Calculated properties

At the r2SCAN level, monoclinic Ga4Ag2La3 (C2/m) shows a stiffness coefficient c44 of 38.3 GPa, a stiffness coefficient c55 of 29.3 GPa, a stiffness coefficient c66 of 45.4 GPa, a stiffness coefficient c15 of -14.2 GPa, a stiffness coefficient c25 of 0.8 GPa and a stiffness coefficient c35 of -16.9 GPa. According to r2SCAN+rVV10, monoclinic Sr2P3 (P2_1/c) has a stiffness coefficient c44 of 24.5 GPa, a stiffness coefficient c55 of 25.9 GPa, a stiffness coefficient c66 of 40.1 GPa, a stiffness coefficient c15 of 1.9 GPa, a stiffness coefficient c25 of 1.5 GPa and a stiffness coefficient c35 of -0.3 GPa. At the r2SCAN+rVV10 level, Nb4SiTe4 (Pbam) shows a stiffness coefficient c44 of 13.9 GPa, a stiffness coefficient c55 of 11.2 GPa and a stiffness coefficient c66 of 12.8 GPa. At the r2SCAN+rVV10 level, monoclinic C12H12Br2CdN2 (C2/c) shows a stiffness coefficient c44 of 7.8 GPa, a stiffness coefficient c55 of 13.1 GPa, a stiffness coefficient c66 of 7.4 GPa, a stiffness coefficient c15 of 6.4 GPa, a stiffness coefficient c25 of 0.5 GPa and a stiffness coefficient c35 of 4.8 GPa.